First-principles data

With LAK, we obtain for orthorhombic MoReS₂Te₂ in No. 44 an electronic density of states near the Fermi level (within about 0.4 eV) of 0.397 states/eV per atom. With HSE03, we obtain for Fe substituting for Mn in tetragonal manganese aluminum silicide (Mn₄Al₁₃Si₄) in No. 119 (1 out of 8) an electronic density of states near the Fermi level (within about 0.4 eV) of 0.350 states/eV per atom, a near-EF spin polarization of 4.59 %, a total spin magnetic moment of the cell of 19.4 μB and a maximum spin magnetic moment on a single atom of 3.077 μB. With PBEsol, we obtain for In substituting for Si (next to 1 Mo, 5 Pt and 2 Si) in MoPt2Si3 in Pmc21 (1 in 12) an electronic density of states near the Fermi level (within about 0.4 eV) of 0.212 states/eV per atom. Calculations on monoclinic intermetallic Y₈Zn₂In in No. 12 with BEEF-vdW yield an electronic density of states near the Fermi level (within about 0.4 eV) of 0.973 states/eV per atom. With r2SCAN, we obtain for Si substituting for N (6-fold site) in hexagonal zinc tungsten nitride (ZnWN₂) in No. 186 (Si doping level: 6.25%) an electronic density of states near the Fermi level (within about 0.4 eV) of 0.094 states/eV per atom. With r2SCAN+rVV10, we obtain for Ir substituting for Ti in 1T-TiSe₂ (1 out of 9) (remark: doubtful: the average over energy may be far from the value at the Fermi level itself, and can even change the other way) an electronic density of states near the Fermi level (within about 0.4 eV) of 0.228 states/eV per atom. With r2SCAN, we obtain for neutral antisite Mn on the Cr sublattice in tetragonal intermetallic CrMn₂Co in No. 123 (cell size N_atoms = 32) (remark: doubtful) an electronic density of states near the Fermi level (within about 0.4 eV) of 0.336 states/eV per atom, a near-EF spin polarization of 53.79 %, a total spin magnetic moment of the cell of 47.04 μB and a maximum spin magnetic moment on a single atom of 3.799 μB. With OFR2, we obtain for orthorhombic calcium copper oxide (CaCu₂O₃) in No. 59 an electronic density of states near the Fermi level (within about 0.4 eV) of 0.279 states/eV per atom. Calculations on a neutral missing W atom (site 2 of 2) in orthorhombic titanium niobium tungsten nitride (TiNbW₂N₄) in No. 25 (cell size N_atoms = 32) with r2SCAN+rVV10 yield an electronic density of states near the Fermi level (within about 0.4 eV) of 0.237 states/eV per atom. Calculations on Li substituting for Mg (next to 1 Ca and 11 Mg) in CaMg8 in I4/mmm (1 in 24) with optPBE-vdW yield an electronic density of states near the Fermi level (within about 0.4 eV) of 0.497 states/eV per atom. With r2SCAN, we obtain for Ag substituting for Ti (13-fold site) in monoclinic intermetallic ZrTi₄Ir in No. 12 (1 out of 24) an electronic density of states near the Fermi level (within about 0.4 eV) of 1.031 states/eV per atom. Calculations on neutral antisite Ti on the Al sublattice (next to 8 Al, 2 Ti and 2 W) in orthorhombic intermetallic TiNb₂WAl₁₂ in No. 35 (cell size N_atoms = 48) with r2SCAN-L yield an electronic density of states near the Fermi level (within about 0.4 eV) of 0.269 states/eV per atom. With BEEF-vdW, we obtain for monoclinic intermetallic PtAg₂Cu₃ in No. 8 an electronic density of states near the Fermi level (within about 0.4 eV) of 0.316 states/eV per atom. Calculations on Pt substituting for Al in cubic intermetallic PdAl₂ in No. 225 (1 out of 32) with MS-PBEl (remark: doubtful) yield an electronic density of states near the Fermi level (within about 0.4 eV) of 0.368 states/eV per atom. Calculations on Cd substituting for Ag in orthorhombic intermetallic CoNiAgCu in No. 25 (1 out of 8) with PBEsol yield an electronic density of states near the Fermi level (within about 0.4 eV) of 1.081 states/eV per atom, a near-EF spin polarization of -62.12 %, a total spin magnetic moment of the cell of 16.31 μB and a maximum spin magnetic moment on a single atom of 1.721 μB. Calculations on triclinic TaMo₃Se₇Te in No. 1 with r2SCAN+D3(BJ) yield an electronic density of states near the Fermi level (within about 0.4 eV) of 0.331 states/eV per atom. With PBEsol, we obtain for tetragonal intermetallic CrRh₈ in No. 139 an electronic density of states near the Fermi level (within about 0.4 eV) of 1.071 states/eV per atom. Calculations on a neutral Ca interstitial in Ca4Cu in Pm-3m (40-atom cell) with r2SCAN (remark: doubtful: the cells may differ in a second way, such as a distortion that only some of them made, so their differences needn't come from the stated change) yield an electronic density of states near the Fermi level (within about 0.4 eV) of 0.919 states/eV per atom. With HSE06, we obtain for N substituting for C in Nb4AuSiC2 in P-6m2 (1 in 8) an electronic density of states near the Fermi level (within about 0.4 eV) of 0.362 states/eV per atom. Calculations on a neutral missing Al atom in cubic intermetallic NpAl₃ in No. 221 (cell size N_atoms = 32) with PBEsol (remark: not the ground state) yield an electronic density of states near the Fermi level (within about 0.4 eV) of 1.725 states/eV per atom, a near-EF spin polarization of 66.09 %, a total spin magnetic moment of the cell of 32.06 μB and a maximum spin magnetic moment on a single atom of 3.429 μB. With r2SCAN, we obtain for monoclinic intermetallic NiPdPt₂Sn₂ in No. 6 an electronic density of states near the Fermi level (within about 0.4 eV) of 0.371 states/eV per atom. Calculations on V4Cr in R-3m with HSE06 yield an electronic density of states near the Fermi level (within about 0.4 eV) of 0.989 states/eV per atom. With r2SCAN, we obtain for Re substituting for Mo in trigonal vanadium molybdenum carbide (VMoC) in No. 156 (Re doping level: 11.1%) an electronic density of states near the Fermi level (within about 0.4 eV) of 0.487 states/eV per atom. With PBEsol, we obtain for orthorhombic intermetallic Ti₄Ag₃Au₃ in No. 65 an electronic density of states near the Fermi level (within about 0.4 eV) of 0.982 states/eV per atom, a near-EF spin polarization of 10.22 % and a maximum spin magnetic moment on a single atom of 0.468 μB. Calculations on La10Ge3As3 in P31m with v2-sregTM yield an electronic density of states near the Fermi level (within about 0.4 eV) of 0.979 states/eV per atom. With PBEsol, we obtain for neutral antisite Au on the vanadium sublattice in tetragonal intermetallic Ti₅VAu₂ in No. 115 (cell size N_atoms = 32) an electronic density of states near the Fermi level (within about 0.4 eV) of 1.015 states/eV per atom. With PBEsol, we obtain for a neutral missing S atom in rhombohedral Y₈GeSe₃S₃ in No. 166 (cell size N_atoms = 30) an electronic density of states near the Fermi level (within about 0.4 eV) of 0.466 states/eV per atom. Calculations on Cd substituting for Pb in orthorhombic lead oxide (PbO₂) in No. 62 (Cd doping level: 25%) with LDA yield an electronic density of states near the Fermi level (within about 0.4 eV) of 0.820 states/eV per atom. Calculations on BaInBi4 in F-43m with vdW-DF-cx yield an electronic density of states near the Fermi level (within about 0.4 eV) of 0.484 states/eV per atom. Calculations on hexagonal niobium vanadium nitride (NbVN₂) in No. 187 with r2SCAN yield an electronic density of states near the Fermi level (within about 0.4 eV) of 0.316 states/eV per atom. Calculations on Pt substituting for Ni (site 1 of 2) in hexagonal intermetallic FePdNi₆ in No. 187 (1 out of 18) with HISS yield an electronic density of states near the Fermi level (within about 0.4 eV) of 0.218 states/eV per atom, a near-EF spin polarization of -14.13 %, a total spin magnetic moment of the cell of 26.31 μB and a maximum spin magnetic moment on a single atom of 3.412 μB. Calculations on Sn substituting for Pt (11-fold site) in trigonal platinum silicide (Pt₂Si) in No. 157 (1 out of 18) with optB86b-vdW yield an electronic density of states near the Fermi level (within about 0.4 eV) of 0.248 states/eV per atom.